## rutile SnO₂ [No. 136], Os(Sn), charge +1, spin 3/2, about D2h symmetry, nucleus: Sn with 6 O at 2.05 to 2.12 Å, 3.72 Å from the atom with the most spin, mean of 4 alike
r²SCAN on HSE06 geometries results
remark: the isotropic part lacks core polarization
isotropic ¹¹⁹Sn hyperfine coupling a: -20.4 MHz
axial ¹¹⁹Sn hyperfine coupling b (A∥ = a + 2b): -1.68 MHz